crystal & space group & case & theory & remark & result \\
\hline
V12AlSn3 & Fm-3 & - & DFT-r2SCAN & - & formation energy per atom -0.13 eV per atom \\
ZrSiO4 & I41/amd & H substituting for O, 1 in 24 & DFT-PBEsol & - & ΔE_sub 6.43 eV \\
RhCo2Ni (11-20) & P3m1, #156 & 5.1 Å thick layer & DFT-r2SCAN & - & average DOS within approximately ±0.2 eV of the Fermi level 0.972 states/eV per atom; spin polarisation of the electronic states near the Fermi level -68.73 %; largest atomic spin magnetic moment 2.096 μ_B \\
SrThBr6 & - & two-dimensional crystal & DFT-HSE06 & - & ionization potential (IP) 7.40 eV \\
YAuBi2 & - & (101)-oriented film, approximately 8 Å in thickness, {112}-oriented in the parent tetragonal frame, tin in place of the outermost bismuth & BEEF-vdW & - & average DOS within approximately ±0.2 eV of the Fermi level 0.706 states/eV per atom \\
NbOCl2Br & C2 & neutral Nb vacancy, 30-atom cell & rVV10 & doubtful: the result may have an error that comes from the set-up or the analysis & average outward relaxation of the first-neighbor shell around the defect -0.152 Å \\
Au3Sn2Bi2 (1 1 0) & C2/m, #12 & 8.1 Å thick layer & PET-MAD-S 1.6 (machine-learned potential) & - & E_surf 0.49 J m-2 \\
SrCuBiS3 & Cmcm, #63 & V_{Bi}[0] center, simulation box of 36 atoms & DFT-PBEsol & doubtful: the moment doesn't fit the electron count, so bands are partly filled on this k-mesh & calculated widest band gap in the vicinity of the Fermi level 1.383 eV; calculated electronic gap between occupied and empty levels 0.000 eV \\
La2Pd3ZnGe4 & P-4m2, #115 & V_{Pd}[0] center (4-fold site), simulation box of 30 atoms & DFT-r2SCAN & - & average outward relaxation of the first-neighbor shell around the defect 0.052 Å; maximum host-atom displacement Δr_max 0.092 Å \\
Nb4O5 & P4_2/nmc, #137 & La_{Nb} center, 1 out of 16 & DFT-HSE06 & - & ΔE_sub 0.46 eV \\
Ag12SnGeS2O16 & I-4m2, #119 & - & DFT-PBEsol & - & reflectance at 589 nm 24.61 %; n at 589 nm 2.773; extinction coefficient κ (λ = 589 nm) 0.690; n at 193 nm 1.913; extinction coefficient κ (λ = 193 nm) 0.889 \\
CaCoNiGe2 (1 0 0) & I-4m2, #119 & 5.9 Å thick layer & PET-OMat-S (machine-learned potential) & - & E_surf 1.20 J m-2 \\
manganese silicon telluride (Mn3Si2Te6) & P-31c, #163 & V_{Te}[0] center, simulation box of 44 atoms & DFT-PBEsol & not the ground state; doubtful: the moment doesn't fit the electron count, so bands are partly filled on this k-mesh & average DOS within approximately ±0.4 eV of the Fermi level 0.543 states/eV per atom; spin polarisation of the electronic states near the Fermi level -14.76 %; net spin magnetization integrated over the cell 50.5 μ_B; largest atomic spin magnetic moment 4.135 μ_B \\
LaRuGe & P4/nmm & neutral Ru vacancy, 24-atom cell, from the pure elements & r²SCAN+SOC & - & E_form 1.40 eV \\
B2PAs (1 1 0) & I-42d, #122 & 11.5 Å thick layer & LDA+SOC & - & electron affinity χ 5.43 eV \\
HfCoSi & Pnma & (001) surface, 14.0 Å film & DFT-PBEsol & - & workfunction 3.73 eV \\
Fe3AlGe (10-11) & R-3m, #166 & 4.2 Å thick layer & DFT-r2SCAN & - & average DOS within approximately ±0.2 eV of the Fermi level 0.613 states/eV per atom; spin polarisation of the electronic states near the Fermi level -18.88 %; largest atomic spin magnetic moment 2.738 μ_B \\
Mn5Si3-type Zr5Si3 & - & Ca_{Zr} center (15-fold site), 1 out of 20 & DFT-PBEsol & - & average DOS within approximately ±0.4 eV of the Fermi level 0.523 states/eV per atom \\
Ru2Si & Pnma, #62 & - & PET-OMat-S (machine-learned potential) & - & formation energy per atom -0.38 eV per atom \\
MgCoGa2 & P2_1/c, #14 & - & DFT-r2SCAN & - & calculated energy gap 0.00 eV \\
ZrTa8Nb2 (0 0 1) & C2/m, #12 & 7.1 Å thick layer & MVS & - & workfunction 3.81 eV \\
HfPd9Zn2 & P4/mmm & Au substituting for Pd (site 3 of 4), 1 in 18 & DFT-r2SCAN & - & cell length a 3.944 Å; cell length c 11.65 Å; mean distance between the dopant and its 12 nearest neighbours 2.775 Å; change in average atomic volume 0.722 % \\
Ga5Sb2AsSe3 & Pmm2, #25 & - & DFT-r2SCAN & - & B_0 40 GPa \\
CoCu & R-3m & (10-11) surface, 4.3 Å film & DFT-HSE06 & - & workfunction 4.40 eV \\
MgZn5S4Se2 & P3m1, #156 & Sb_{Se} center (next to 3 Mg and 1 Zn), 1 out of 6 & DFT-HSE06 & doubtful: a hybrid seldom loses a moment, so this one has probably kept a false state from its start & calculated widest band gap in the vicinity of the Fermi level 1.297 eV; calculated electronic gap between occupied and empty levels 0.000 eV; net spin magnetization integrated over the cell 0.000 μ_B; largest atomic spin magnetic moment 0.000 μ_B \\
Ni2SiO4 & Fd-3m & Ag substituting for Si, 1 in 4 & vdW-DF-cx & - & net spin magnetization integrated over the cell 12.97 μ_B; largest atomic spin magnetic moment 1.494 μ_B \\
ordered GeSe0.5Te0.5 & - & two-dimensional crystal & DFT-HSE06 & doubtful & electron affinity χ 3.39 eV \\
TiTa2Se4 & C2/m & (110) surface, 13.1 Å film & DFT-r2SCAN & - & E_surf 0.88 J m-2 \\
CsCaInBr6 & P312, #149 & - & DFT-HSE06 & - & cell length a 7.318 Å; cell length c 8.107 Å; density ρ 3.389 g cm⁻³; average nearest-neighbour interatomic distance 2.831 Å; closest atom–atom distance 2.700 Å \\
MnAlSi (0 0 1) & P4/nmm, #129 & 17.1 Å thick layer & DFT (LDA) & doubtful: it includes the strain energy of another functional's geometry & E_surf 1.88 J m-2 \\
Ir3Co & P-6m2, #187 & Ru_{Co} center, 1 out of 9 & DFT-r2SCAN & - & average DOS within approximately ±0.4 eV of the Fermi level 0.997 states/eV per atom; spin polarisation of the electronic states near the Fermi level 4.89 %; net spin magnetization integrated over the cell 19.93 μ_B; largest atomic spin magnetic moment 2.106 μ_B \\
Co2Sn3 & P6_3/mmc, #194 & - & DFT-r2SCAN & - & average DOS within approximately ±0.2 eV of the Fermi level 0.673 states/eV per atom \\